* monoclinic Cd2SnO4 (cadmium stannate) in C2/m: r2SCAN formation energy -1.5 eV/atom